- Pu2Os3Si (#166): r2SCAN magnetic moment 1.33 μB/atom
- half-Heusler LiCdSb: r2SCAN+rVV10 energy above the convex hull 0.0 meV per atom, E_coh 2.37 eV per atom, ρ_calc 5.45 g/cm3, ΔH_f (incl. SOC) -0.453 eV per atom
- Mg2SeBr2 (#166): r2SCAN+rVV10 electron mass m* in the basal (ab) plane 0.35 mₑ, electron effective mass m_e* along the c direction 1.6 mₑ
- La2PtIn (Cmcm): r2SCAN magnitude of C_Q(In) 223 MHz, position of the highest-frequency peak in the indium NQR spectrum 36.6 MHz
- C26H24MnN6O2S2 (#2): r2SCAN+rVV10 shear modulus 7.0 GPa, Young's modulus 18.1 GPa, Poisson's ratio ν 0.30, ρ_calc 1.60 g/cm3, bulk modulus B 13.7 GPa, universal anisotropic index 2.7
- hexagonal Y3Ge5 (#190): r2SCAN C_abs/V of a small sphere in water (400–700 nm) 12 μm²/μm³, C_abs/V of a small sphere in water (700–1350 nm) 3.7 μm²/μm³
- La2RuIn8 (#123): r2SCAN hyperbolic window width 0.00 eV, mean interband ε″ (800–2500 nm) 43
- C40H18F10O8 (#2): r2SCAN+rVV10 n(F 2p) per atom summed over filled states 5.0, centroid of the occupied F 2p PDOS (E_VBM = 0) -7.06 eV